Computed values

NaN3 [R-3m], (10-10) slab, film thickness 8.4 Å / PET-OMat-S (machine-learned potential) / surface energy 0.4 J/m²
Co2Ag2Cu [R3m], neutral Va_Co defect (next to 6 Ag and 6 Co), vs. pure elements, 35 atoms/cell / r²SCAN / formation energy 0.7 eV
Cs2SnSb2 [C2/c], Bi_Sb defect, 1 out of 12 / LDA (remark: doubtful: it includes the strain energy of another functional's geometry) / substitution energy 0.1 eV
Ru2Ir2CuAl3 [R-3m] / SOGGA (remark: doubtful: it includes the strain energy of another functional's geometry) / formation energy -0.5 eV per atom
CaPd12Sn3 [P4/mmm] / HSE06 / density of states within about 0.4 eV of the Fermi level 0.290 states/eV per atom
K3H2GeNO3 [P-1], In_Ge defect, 1 out of 4 / PBEsol / net spin moment of the cell 1 μB / largest spin moment on one atom 0.330 μB
TiNbCAs [P-3m1], neutral C-on-Ti antisite, 32-atom cell, from the pure elements / BEEF-vdW (remark: doubtful: it includes the strain energy of another functional's geometry) / formation energy 6.7 eV
ScVAsPO8 [Cm] / HSE06 / largest spin moment on one atom 1.871 μB
BeCdZnTe3 [P3m1], (11-20) surface, 4.3 Å film / HSE12 / ionization energy 6.2 eV
Zr3W3Al2C4 [P3m1], Nb_Zr defect (site 2 of 3), 1 out of 12 / HSE03 / density of states within about 0.4 eV of the Fermi level 0.351 states/eV per atom
PtSbAs [P213] / SevenNet-l3i5 (machine-learned potential) / volume 21 Å³ per atom
Pd5Se [C2/m], (010) surface, 10.8 Å film / HISS / work function 5.2 eV